* a free-standing (110) film of 6 cation layers cut from rutile (P42/mnm) GeO2, 2×1 cell, bare, doped with 2 La for Ge and 1 O vacancy per 36 Å² cell, dopants in the outermost cation layer: LDA on r2SCAN+rVV10 geometries (remark: not checked against measurements) solution energy (taking up hexagonal La2O3 and giving off rutile GeO2) -0.073 eV per La, vacuum-level step change ΔΔE_vac (doped minus undoped, dopant side minus opposite side) -3.34 eV
* CHCHCHCHC adsorbed on the Pt(111) surface: rev-vdW-DF2 shortest C–Pt bond length between adsorbate and surface 1.97 Å, longest C-C bond length in the adsorbate 1.47 Å, maximum C–H bond distance in the adsorbate 1.10 Å